Calculated properties

Stillinger-Weber (force field) gives Hg2SSe (space group Pmc2_1) a lowest optical phonon at the zone centre (negative if imaginary) of 47.68 cm⁻¹.
PBEsol gives Al4PSbAs2 (space group I-4) (+2.4% biaxial strain parallel to (001)) a lowest optical phonon at the zone centre (negative if imaginary) of 90.57 cm⁻¹.
PBEsol predicts that Cs2TeI6 (space group Fm-3m) (+1% uniaxial strain along [111]) has a lowest optical phonon at the zone centre (negative if imaginary) of 11.05 cm⁻¹, a mean electronic relative permittivity of 5.874 and a long-wavelength refractive index (mean over directions) of 2.424.
PBE predicts that MgPbSSe (space group Pmm2) has a lowest optical phonon at the zone centre (negative if imaginary) of 67.41 cm⁻¹.
PBE predicts that AlBaSiH (space group P3m1) (-0.8% biaxial strain parallel to (0001)) has a lowest optical phonon at the zone centre (negative if imaginary) of 139.1 cm⁻¹.
PBEsol predicts that MoHfO5 (space group Pm) has a lowest optical phonon at the zone centre (negative if imaginary) of -241.3 cm⁻¹.
GFN1-xTB (tight binding) predicts that SiGe (space group Pmma) has a lowest optical phonon at the zone centre (negative if imaginary) of 82.84 cm⁻¹.
PET-OMat-S (machine-learned potential) gives a sheet of W4S3O5 a lowest optical phonon at the zone centre (negative if imaginary) of 130.2 cm⁻¹.
PET-OMat-S (machine-learned potential) gives Ni2PCl (space group P-4m2) a lowest optical phonon at the zone centre (negative if imaginary) of 111.7 cm⁻¹.
GFN1-xTB (tight binding) gives In6N5P (space group Cm) a lowest optical phonon at the zone centre (negative if imaginary) of 42.34 cm⁻¹.
PBE+D3 gives InAgSTe (space group I2_12_12_1) a lowest optical phonon at the zone centre (negative if imaginary) of 13.48 cm⁻¹.
PET-OMat-S (machine-learned potential) predicts that Sc4YN5 (space group Immm) has a lowest optical phonon at the zone centre (negative if imaginary) of 147.3 cm⁻¹.
PET-MAD-S 1.6 (machine-learned potential) predicts that Sn5Ge3Pb2 (space group Cm) has a lowest optical phonon at the zone centre (negative if imaginary) of 26.68 cm⁻¹.
PET-MAD-S 1.6 (machine-learned potential) gives BaBrI (space group F-43m) (on the lattice of BaClI) a lowest optical phonon at the zone centre (negative if imaginary) of 88.38 cm⁻¹.
MACE-MPA-0 (machine-learned potential) gives Sc2GeSiO7 (space group Cm) a lowest optical phonon at the zone centre (negative if imaginary) of 91.63 cm⁻¹.
rVV10 gives Ge2As2Te5 (space group P-3m1) a lowest optical phonon at the zone centre (negative if imaginary) of -76.28 cm⁻¹.